First-principles data

## tetragonal GeScZr in P4/nmm
DFT (r2SCAN) results
bulk modulus: 95 GPa

## trigonal CoF2N2 in P-3m1
r²SCAN+rVV10 results
magnetic moment: 0.00 μB per atom

## orthorhombic AgAlZn in Imm2
DFT (r2SCAN) results
plasma frequency: 7.52 eV
rms Fermi velocity: 13.1 ×10⁵ m/s
resistivity times mean free path: 11.8 ×10⁻¹⁶ Ω m²
lowest plasma frequency: 5.07 eV
highest plasma frequency: 8.52 eV
resistivity times mean free path along best axis: 9.48 ×10⁻¹⁶ Ω m²

## tetragonal Fe3NbNi12 in P4/mmm
DFT (r2SCAN) results
electrons per atom (filled shells, Nb 4d): 4.4
band centre from the Fermi level (filled shells, Nb 4d): -3.68 eV
electrons per atom (filled shells, Fe 3d): 6.5
band centre from the Fermi level (filled shells, Fe 3d): -3.88 eV
electrons per atom (filled shells, Ni 3d): 8.8
band centre from the Fermi level (filled shells, Ni 3d): -2.44 eV

## triclinic C20H12ClFO2S in P-1
hybrid DFT (HSE06) results
calculated least direct gap: 3.31 eV
calculated band gap with spin-orbit coupling: 3.21 eV

## Ti8CoNi3 in P4/mmm
DFT (r2SCAN) results
field gradient Vzz (Co): -1.39 ×10²¹ V/m²
field gradient's asymmetry (Co): 0.00
quadrupole coupling size (Co): 14.1 MHz
highest NQR line (Co): 3.03 MHz

## Zr2TiNi2 in Immm
DFT (r2SCAN) results
states at the Fermi level: 1.21 per eV per atom

## tetragonal La3Mg2Sc in P4/mmm
DFT (r2SCAN) results
magnetic moment: 0.03 μB per atom